{"formula": "rhombohedral TaSiC2", "sg": "R3m, rhombohedral", "xc": "DFT (PBEsol)", "C13 [GPa]": 110.0, "C33 [GPa]": 398.9, "C44 [GPa]": 49.25, "νH": 0.309, "longitudinal wave velocity of the polycrystalline aggregate [km s⁻¹]": 6.466, "vt (polycrystal) [km s⁻¹]": 3.400}
{"formula": "rhombohedral TiCrC2", "sg": "R-3m, rhombohedral", "xc": "DFT (PBE)", "remark": "doubtful", "C13 [GPa]": 161.5, "C33 [GPa]": 543.1, "C44 [GPa]": 212.4, "νH": 0.221, "longitudinal wave velocity of the polycrystalline aggregate [km s⁻¹]": 9.916, "vt (polycrystal) [km s⁻¹]": 5.932}